Simulation summary

Task: estimate the PET-MAD-S 1.6 (machine-learned potential) result for Ba2 I6 Na1 Tl1 (R3, no. 146) (remark: without LO-TO splitting).
Answer: highest Γ-point phonon frequency 126 cm⁻¹

Task: estimate the optB88-vdW result for β-GaS (+1% strain applied along the [11-20] axis) (remark: without LO-TO splitting).
Answer: highest Γ-point phonon frequency 354 cm⁻¹
In the lab, unstrained GaS (β, P63/mmc) shows a highest zone-centre phonon of 360.6 cm⁻¹ (single crystal, 298 K, A1g, highest Raman-active mode, Raman scattering).